Computed values

NbTiS4 (P-4m2) | DFT-PBE | volume: 19 Å³ per atom